MgHgZn3S5 (Cm), neutral Hg antisite on the Zn site (site 3 of 3), 30-site supercell by LDA → calculated widest gap near the Fermi level 0.791 eV, calculated gap between filled and empty levels 0.791 eV